- ordered ScSi0.5Ge0.5Te3 (#146): MACE-MPA-0+D3(BJ) (machine-learned potential) formation enthalpy -0.7 eV atom⁻¹
- AgAu2BaZn2 (#164): HSEsol density of states within about 0.2 eV of the Fermi energy 0.320 states/eV per atom
- rocksalt indium phosphide (#225), under uniaxial strain of -1.5% in the [111] direction: r2SCAN density of states within about 0.2 eV of the Fermi energy 0.497 states/eV per atom, average vF 7.029 10⁵ m/s, E(ε) − E(0) 1.558 meV per atom, applied uniaxial stress (σ > 0 for tension) -1.529 GPa
- Co4GaY (#216), under uniaxial strain of -2% in the [001] direction: HSE06 (remark: without LO-TO splitting) top zone-centre optical mode 307 cm^-1
- Hf3SSe3Te2 (#1): rVV10 formation enthalpy -1.2 eV atom⁻¹
- ordered ZnSn0.75Ge0.25N2 (#1), at 15 GPa: PBEsol frequency of the lowest Γ-point optical mode (negative values denote imaginary frequencies) 92.58 cm^-1
- NbPt3Zn2 (P4/mmm): r2SCAN density of states within about 0.4 eV of the Fermi energy 0.358 states/eV per atom, highest zone-center phonon frequency of the computed cell 233.4 cm^-1
- AcCuOTe (#129), +2% equibiaxial strain in (001): DD-RSH-CAM calculated minimum vertical band gap 2.607 eV
- AlGaNP (#31): r2SCAN frequency of the lowest Γ-point optical mode (negative values denote imaginary frequencies) 104.3 cm^-1
- AgCNS (#160), under uniaxial strain of +0.5% in the [1-100] direction: HSE06 calculated minimum vertical band gap 3.794 eV
- AuSbF6 (R-3): HSE06 formation enthalpy -1.9 eV atom⁻¹
- Co4Ir (#166): r2SCAN density of states within about 0.2 eV of the Fermi energy 0.867 states/eV per atom, spin polarisation near the Fermi level -66.46 %, maximum site-projected spin moment 2.040 Bohr magnetons
- In2Ga2S3Se (R3m), +1% biaxial strain in the (0001) plane: rVV10 V/N 26 A^3/atom
- HgLaSiZn2 (#42): r2SCAN V/N 20 A^3/atom
- Pb3S3SeSn (#160): PET-MAD-S 1.6 (machine-learned potential) (remark: without LO-TO splitting) top zone-centre optical mode 238 cm^-1
- ZrTiMnPd (P4mm): AM05 density of states within about 0.4 eV of the Fermi energy 0.827 states/eV per atom